crystal & system & method & remark & result \\
\hline
bond-breaking step AlH(CH$_3$)I* → AlHI* + CH$_3$* on the Al/Cu-terminated (101) slab of θ-CuAl$_2$ & - & harmonic transition-state theory on RPBE//rev-vdW-DF2 & - & log10 of the forward rate constant in s⁻¹ (200 °C) 5.3; log10 of the forward rate constant in s⁻¹ (300 °C) 6.5; log10 of the forward rate constant in s⁻¹ (400 °C) 7.3; log10 of the backward rate constant in s⁻¹ (300 °C, per site at unit coverages) 7.5; log10 of the reaction probability per collision from the gas (300 °C) -3.7 \\
elementary step CH$_2$CHCH* + O* → CHCHCH* + OH* on Rh(100) & - & harmonic transition-state theory on optB88-vdW//rev-vdW-DF2 & the same calculation in rev-vdW-DF2 missed its lab check on barriers; a lower path, on which other bonds change too, may exist & log10 of the forward rate constant in s⁻¹ (200 °C, per site at unit coverages) -0.3; log10 of the forward rate constant in s⁻¹ (300 °C, per site at unit coverages) 2.0; log10 of the forward rate constant in s⁻¹ (400 °C, per site at unit coverages) 3.6; log10 of the backward rate constant in s⁻¹ (300 °C, per site at unit coverages) -0.1 \\
reaction Ir(hfac)(CO)2* → Ir(hfac)(CO)* + CO* on Ir(211) precovered with 5.5 CH3 per nm² & 1.82 nm² cell, hfac: hexafluoroacetylacetonate & harmonic transition-state theory on RPBE//rev-vdW-DF2 & the saddle has no imaginary mode on a rigid slab; may be too fast, as any rise to the separated fragments isn't counted; the reactant is unbound in this method, so this means little & log10 of the forward rate constant in s⁻¹ (200 °C) 12.6; log10 of the forward rate constant in s⁻¹ (300 °C) 12.6; log10 of the forward rate constant in s⁻¹ (400 °C) 12.6 \\
loss of one O atom from adsorbed O$_3$ to the Ru(0001) surface, leaving O$_2$* and O*, at a chlorine precoverage of 5.9 atoms per nm² & 1.02 nm² of surface per periodic cell & harmonic transition-state theory on r2SCAN+rVV10//rev-vdW-DF2 & the same calculation in rev-vdW-DF2 missed its lab check on clean surfaces' barriers; an adsorbed state may be short-lived; it may split as it lands; no saddle, as the path falls straight to the products & log10 of the forward rate constant in s⁻¹ (200 °C) 13.0; log10 of the forward rate constant in s⁻¹ (300 °C) 13.0; log10 of the forward rate constant in s⁻¹ (400 °C) 12.9 \\
the reaction Ru(chd)(CO)3* → Ru(CO)3* + chd* on Al-terminated RuAl(100) precovered with 6.2 CH3 per nm² & 1.61 nm² cell, chd: 1,3-cyclohexadiene & harmonic transition-state theory on r2SCAN+rVV10//rev-vdW-DF2 & the same calculation in rev-vdW-DF2 missed its lab check on clean surfaces' barriers; DFT didn't follow the whole path; may be too fast, as any rise to the separated fragments isn't counted & log10 of the forward rate constant in s⁻¹ (200 °C) 1.5; log10 of the forward rate constant in s⁻¹ (300 °C) 3.5; log10 of the forward rate constant in s⁻¹ (400 °C) 4.9; log10 of the reaction probability per collision from the gas (300 °C, if the layer doesn't block it) -7.7 \\